Simulation summary

With HSE06 with spin-orbit coupling where it matters, averaged at 300 K, over all directions, we obtain for BaS3 (P-421m) an average effective mass of holes with the HSE06 hybrid functional of 1.63 m_e.

With HSE06 with spin-orbit coupling where it matters, averaged at 300 K, over all directions, we obtain for PtGeTe (P2_13, No. 198) an average effective mass of holes with the HSE06 hybrid functional of 0.22 m_e.

Calculations on orthorhombic BeSiN2 (Pna21) (carriers: holes) with HSE06 with spin-orbit coupling where it matters, averaged at 300 K yield an average effective mass of holes with the HSE06 hybrid functional of 1.42 m_e.

Calculations on Ca2Cu2HfS5 (C2/m) with HSE06 with spin-orbit coupling where it matters, averaged at 300 K, over all directions yield an average effective mass of holes with the HSE06 hybrid functional of 0.79 m_e.

Calculations on α-Dy2S3 with HSE06 with spin-orbit coupling where it matters, averaged at 300 K, over all directions (remark: without spin-orbit coupling) yield an average effective mass of holes with the HSE06 hybrid functional of 0.69 m_e.

Calculations on Cd2SnSiP4 (I-4, No. 82) with HSE06 with spin-orbit coupling where it matters, averaged at 300 K, over all directions yield an average effective mass of holes with the HSE06 hybrid functional of 0.60 m_e.

Calculations on HgCd2Te2S (Cmc21) with HSE06 with spin-orbit coupling where it matters, averaged at 300 K, over all directions yield an average effective mass of holes with the HSE06 hybrid functional of 0.72 m_e.

Calculations on CdBeS2 (I-42d, No. 122) with HSE06 with spin-orbit coupling where it matters, averaged at 300 K, over all directions yield an average effective mass of holes with the HSE06 hybrid functional of 0.85 m_e.